Calculated properties

With HSE06 hybrid DFT, we obtain for a pair made of substitutional aluminum on the silicon site and substitutional boron on the carbon site in β-SiC (in its lowest form at each charge) (remark: the pair may not be bound; not checked against measurements) a lowest principal value of the elastic dipole (positive if it expands the crystal) (charge -2, Fermi level at the valence band top) of 12.8 eV, a middle principal value of the elastic dipole (positive if it expands the crystal) (charge -2, Fermi level at the valence band top) of 13.7 eV and a highest principal value of the elastic dipole (positive if it expands the crystal) (charge -2, Fermi level at the valence band top) of 13.7 eV.